Calculated properties

## CdSn4Se5 (space group I4/mmm)
optPBE-vdW results
V/N: 27.7 Å^3/atom

## Pb2HgSTeSe (space group Cm)
DFT (PBEsol) results
V/N: 27.7 Å^3/atom

## Nb7Ni6 (space group R-3m), at 20 GPa
r2SCAN meta-GGA results
V/N: 13.2 Å^3/atom

## Pb5MgSeTe5 (space group P3m1)
GFN1-xTB (tight binding) results
V/N: 28.3 Å^3/atom

## SnGeSi4N8 (space group I-4)
GFN1-xTB (tight binding) results
V/N: 11.2 Å^3/atom

## Pb5Hg2Se2Te5 (space group R3m)
GFN1-xTB (tight binding) results
V/N: 28.1 Å^3/atom

## NbNiSi3 (space group Cmmm), uniaxial strain ε = -1.6% along [001]
r2SCAN meta-GGA results
V/N: 14.1 Å^3/atom

## Cu2SbSn (space group Cmmm)
r2SCAN meta-GGA results
V/N: 18.8 Å^3/atom

## CrMn8 (space group I4/mmm)
r2SCAN meta-GGA results
remark: doubtful: a missing or small moment may come from starting with too little spin, or none
V/N: 10.6 Å^3/atom

## Al8P5As3 (space group Amm2), Amm2 order with 38% unlike pairs
HSE06 hybrid DFT results
V/N: 21.4 Å^3/atom

## InGa6Sb5As2 (space group R3m), biaxial ε_∥ = +3%, (0001) plane
r2SCAN meta-GGA results
V/N: 29.3 Å^3/atom

## Au3Pd4 (space group I4/mmm)
PET-OMat-S (machine-learned potential) results
V/N: 16.5 Å^3/atom